rev-vdW-DF2 with spin-orbit coupling predicts that a 5-layer stack of BN in Ab Bc Ab Ba Ac stacking (sites lettered from the bottom, anions in capitals) (remark: not checked against measurements) has a change in average atomic-site electrostatic potential from layer 1 to layer 2 (numbered from the bottom up) of 157.2 mV, a change in average atomic-site electrostatic potential from layer 2 to layer 3 (numbered from the bottom up) of -130.9 mV, a change in average atomic-site electrostatic potential from layer 3 to layer 4 (numbered from the bottom up) of -1.5 mV and a change in average atomic-site electrostatic potential from layer 4 to layer 5 (numbered from the bottom up) of 105.0 mV. HSE06 on r2SCAN+rVV10 geometries predicts that few-layer WS2 (4 layers, stacking order AbA CaC AcA CbC) (sites lettered from the bottom, anions in capitals) (remark: not checked against measurements) has a change in average atomic-site electrostatic potential from layer 1 to layer 2 (numbered from the bottom up) of 54.0 mV, a change in average atomic-site electrostatic potential from layer 2 to layer 3 (numbered from the bottom up) of 0.0 mV and a change in average atomic-site electrostatic potential from layer 3 to layer 4 (numbered from the bottom up) of -54.1 mV. rev-vdW-DF2 with spin-orbit coupling predicts that a 5-layer stack of MoS2 in AbA CaC AcA BaB AbA stacking (sites lettered from the bottom, anions in capitals) (remark: not checked against measurements) has a change in average atomic-site electrostatic potential from layer 1 to layer 2 (numbered from the bottom up) of 69.8 mV, a change in average atomic-site electrostatic potential from layer 2 to layer 3 (numbered from the bottom up) of 1.4 mV, a change in average atomic-site electrostatic potential from layer 3 to layer 4 (numbered from the bottom up) of 61.7 mV and a change in average atomic-site electrostatic potential from layer 4 to layer 5 (numbered from the bottom up) of -8.9 mV. r2SCAN+rVV10 gives a 4-layer stack of H-MoTe2 in AbA BcB CaC BcB stacking (sites lettered from the bottom, anions in capitals) (remark: not checked against measurements) a change in average atomic-site electrostatic potential from layer 1 to layer 2 (numbered from the bottom up) of -44.9 mV, an areal density of electrons transferred upward from layer 1 to layer 2 of 1.44 ×10¹² cm⁻², a change in average atomic-site electrostatic potential from layer 2 to layer 3 (numbered from the bottom up) of -49.9 mV, an areal density of electrons transferred upward from layer 2 to layer 3 of 1.55 ×10¹² cm⁻², a change in average atomic-site electrostatic potential from layer 3 to layer 4 (numbered from the bottom up) of 41.8 mV and an areal density of electrons transferred upward from layer 3 to layer 4 of -1.44 ×10¹² cm⁻². rev-vdW-DF2 with spin-orbit coupling gives a 5-layer stack of WSe2 in AbA BcB CbC AcA CbC stacking (sites lettered from the bottom, anions in capitals) (remark: not checked against measurements) a change in average atomic-site electrostatic potential from layer 1 to layer 2 (numbered from the bottom up) of -41.7 mV, a change in average atomic-site electrostatic potential from layer 2 to layer 3 (numbered from the bottom up) of 0.0 mV, a change in average atomic-site electrostatic potential from layer 3 to layer 4 (numbered from the bottom up) of 50.5 mV and a change in average atomic-site electrostatic potential from layer 4 to layer 5 (numbered from the bottom up) of -59.6 mV. optB86b-vdW predicts that multilayer MoSe2 with 6 layers ordered AbA, BcB, CaC, AbA, BcB, CaC from the bottom up (sites lettered from the bottom, anions in capitals) (remark: not checked against measurements) has a change in average atomic-site electrostatic potential from layer 1 to layer 2 (numbered from the bottom up) of -42.1 mV, a change in average atomic-site electrostatic potential from layer 2 to layer 3 (numbered from the bottom up) of -52.4 mV, a change in average atomic-site electrostatic potential from layer 3 to layer 4 (numbered from the bottom up) of -52.3 mV, a change in average atomic-site electrostatic potential from layer 4 to layer 5 (numbered from the bottom up) of -52.4 mV and a change in average atomic-site electrostatic potential from layer 5 to layer 6 (numbered from the bottom up) of -60.1 mV. rev-vdW-DF2 with spin-orbit coupling predicts that a 5-layer stack of InSe in AbbA CaaC AbbA CaaC AbbA stacking (sites lettered from the bottom, anions in capitals) (remark: not checked against measurements) has a change in average atomic-site electrostatic potential from layer 1 to layer 2 (numbered from the bottom up) of 32.0 mV, a change in average atomic-site electrostatic potential from layer 2 to layer 3 (numbered from the bottom up) of -9.4 mV, a change in average atomic-site electrostatic potential from layer 3 to layer 4 (numbered from the bottom up) of 9.4 mV and a change in average atomic-site electrostatic potential from layer 4 to layer 5 (numbered from the bottom up) of -32.0 mV.